| compound | space group | case | theory | remark | result |
|---|---|---|---|---|---|
| 4H-SiC | P63mc | Zn on Si's site, 4H polytype, hexagonal (h) Si site, charge -2, no free-carrier scattering, 1e20 defects/cm³, averaged over directions | PBEsol (partly with r2SCAN force constants) + T-matrix and Boltzmann transport | the same calculation in r2SCAN missed its lab check on dopants that give free carriers; from a small supercell, whose images affect the defect strongly | κL (300 K, defect mass perturbation only) 240 W m-1 K-1 |
| c-BN | - | Si_B, defects of charge +1, ignoring scattering from mobile carriers | HSE06 (partly with r2SCAN force constants) + T-matrix and Boltzmann transport | the same calculation in r2SCAN missed its lab check on dopants that give free carriers; the defect's scattering is probably a little low | phonon thermal conductivity at 300 K and a defect density of 1 × 10¹⁷ cm⁻³ 904 W m-1 K-1; lattice thermal conductivity κL (300 K, 1e18 defects/cm³) 893 W m-1 K-1; phonon thermal conductivity at 300 K and a defect density of 1 × 10¹⁹ cm⁻³ 813 W m-1 K-1; lattice thermal conductivity κL (300 K, 1e20 defects/cm³) 550 W m-1 K-1; lattice thermal conductivity κL (300 K, 1e21 defects/cm³) 257 W m-1 K-1 |
| zinc-blende InP | F4̄3m | S_P, charge state +1, free-carrier scattering neglected, defect concentration 1 × 10²⁰ cm⁻³ | r2SCAN + T-matrix and Boltzmann transport | this method missed its lab check on dopants that give free carriers | κL (300 K, defect mass perturbation only) 64.2 W m-1 K-1 |
| periclase (MgO) | - | C_O, q = +4, C relaxed off-site to a vacancy–interstitial-like geometry, no electron–phonon scattering, defect density 1e20 cm⁻³ | PBEsol (partly with r2SCAN force constants) + T-matrix and Boltzmann transport | the same calculation in r2SCAN missed its lab check on dopants that give free carriers; the defect's scattering is probably a little low | lattice thermal conductivity κL at 300 K for a boundary mean free path of 20 nm 13.2 W m-1 K-1; lattice thermal conductivity κL at 300 K for a boundary mean free path of 100 nm 18.8 W m-1 K-1; lattice thermal conductivity κL at 300 K for a boundary mean free path of 1000 nm 24.6 W m-1 K-1 |